Within HLE16, Ba₃Bi₂P₄ (No. 15) is found to have a calculated energy gap of 1.12 eV. CaAl₂As₂ (No. 166) (+3.6% shear strain between [1-100] and [11-20]) was studied in CAM-B3LYP, where its calculated energy gap equals 3.24 eV. SrLaZn₂Si₂ (No. 12) was studied in N12, where its calculated energy gap equals 0.00 eV. When PtSe2 (1T, P-3m1) is measured, the band gap is 0.62 eV (film, bilayer, scanning tunneling spectroscopy). 1T-PtSe2 (P-3m1) (+2.25% shear strain between [1-100] and [11-20]) was studied in rev-vdW-DF2, where its calculated energy gap equals 0.00 eV. ZrRhAl5 (P4/mmm) was studied in HSEsol, where its calculated energy gap equals 0.00 eV. Within r²SCAN, GeTl₂S₄ (No. 12) is found to have a calculated energy gap of 0.00 eV. NaScSe2 (P63/mmc) (on the lattice of NaScS2) was studied in GGA-PBEsol, where its calculated energy gap equals 0.72 eV. In the lab, unstrained WC (P-6m2) shows a band gap of 0 eV (a metal, no gap). Within DFT-LDA, alpha-tungsten carbide (+1.2% uniaxial strain along [1-100]) is found to have a calculated energy gap of 0.00 eV. Experiment gives unstrained BeSe (F-43m) a band gap of 4.2 eV. B3 beryllium selenide (-1% biaxial strain in the (111) plane) was studied in GGA-PBEsol, where its calculated energy gap equals 2.38 eV. Within PBE0, LiAlSiGeO₆ (No. 3) is found to have a calculated energy gap of 7.03 eV. Ru₂VO₆ (No. 136) was studied in HSEsol, where its calculated energy gap equals 0.00 eV. RbScGaF7 (Amm2) was studied in BLYP, where its calculated energy gap equals 4.97 eV.